Calculated properties

At the r2SCAN+rVV10 level, a C atom (bonded to H, 2 C and Ru; one of 9 alike) of intact adsorbed RuCp2 on 0.25 ML O(hcp)/Ru(0001)-(2×2) (0.99 nm⁻² coverage) shows an internuclear distance of the carbon-hydrogen bond of 1.08 Å, an interatomic distance between bonded C atoms of 1.43 Å, an internuclear distance of the carbon-ruthenium bond of 2.17 Å and a vertical distance above the highest heavy atom of the adsorbate-free surface of 4.8 Å. According to r2SCAN+rVV10, a C atom (in C10H24MoN3; bonded to 3 H and C; 2.3 Å above the adsorbate-free surface's top heavy atom; one of 3 alike) of the adsorbed product of the step O-H* + Mo(NtBu)2(NMe2)2 → O-Mo(NtBu)2(NMe2)* + HNMe2 on hydroxylated (-111) surface of monoclinic HfO2 with 2.3 terminal and 2.3 bridging OH groups per nm² (0.76 nm⁻² coverage) (remark: the product may have lower forms) has an internuclear distance of the carbon-hydrogen bond of 1.09 Å and an interatomic distance between bonded C atoms of 1.53 Å. According to r2SCAN+rVV10, a C atom (bonded to 3 H and C) of intact adsorbed EtOH on p(2×2) asymmetric-dimer reconstruction of clean Ge(100) (0.78 nm⁻² coverage) has an internuclear distance of the carbon-hydrogen bond of 1.09 Å, an interatomic distance between bonded C atoms of 1.50 Å and a vertical distance above the highest heavy atom of the adsorbate-free surface of 2.7 Å. At the r2SCAN+rVV10 level, a C atom (in C3H7O; bonded to 3 H and C; one of 2 alike) of reacted acetone (turned into C3H7O (with H from the slab, on Si)) on Si(100)-(2×1), with one OH and one H on each dimer, and every OH on the same side of the row (coverage 0.85 per nm²) (remark: other products may be lower) shows an internuclear distance of the carbon-hydrogen bond of 1.09 Å, an interatomic distance between bonded C atoms of 1.52 Å and a vertical distance above the highest heavy atom of the adsorbate-free surface of 1.1 Å. According to r2SCAN+rVV10, a C atom (in C6H13S; bonded to 3 H and C) of reacted HexSH (split into C6H13S (on Zr) and H (on O)) on hydroxylated monoclinic ZrO2(-111), with 4.5 bridging OH per nm² (coverage 0.75 per nm²) (remark: other products may be lower) has an internuclear distance of the carbon-hydrogen bond of 1.09 Å, an interatomic distance between bonded C atoms of 1.52 Å and a vertical distance above the highest heavy atom of the adsorbate-free surface of 2.6 Å. At the r2SCAN+rVV10 level, a C atom (in a molecule with no bond to the surface; bonded to H, 2 C and Ru; one of 5 alike) of intact adsorbed RuCpEt(CO)2 on a-SiO2 (4.1 OH/nm²) (0.69 nm⁻² coverage) (remark: one small patch, and a learned potential made the glass; the surface is metastable, as it has a lower form) shows an internuclear distance of the carbon-hydrogen bond of 1.08 Å, a min. C-C bond distance of 1.42 Å, a longest C-C bond distance of 1.43 Å, an internuclear distance of the carbon-ruthenium bond of 2.28 Å and a vertical distance above the highest heavy atom of the adsorbate-free surface of 2.0 Å. At the r2SCAN+rVV10 level, a C atom (bonded to 3 H and C) of intact adsorbed EtSH on (111)-oriented CoSi2 with a bare surface ending in the atomic planes Si, Co, Si (0.91 nm⁻² coverage) shows an internuclear distance of the carbon-hydrogen bond of 1.09 Å, an interatomic distance between bonded C atoms of 1.51 Å and a vertical distance above the highest heavy atom of the adsorbate-free surface of 4.2 Å. According to r2SCAN+rVV10, a C atom (in CH2O; bonded to 2 H and O, and to N of the surface) of reacted HCHO (turned into CH4NO (with NH2 from the slab, on Si)) on β-Si3N4(0001) with 6.0 NH2 and 6.0 NH per nm² (coverage 0.67 per nm²) (remark: other products may be lower) has an internuclear distance of the carbon-hydrogen bond of 1.10 Å, an internuclear distance of the carbon-oxygen bond of 1.42 Å, a r(C_ads–N_surf) of 1.43 Å and a vertical distance above the highest heavy atom of the adsorbate-free surface of 1.2 Å.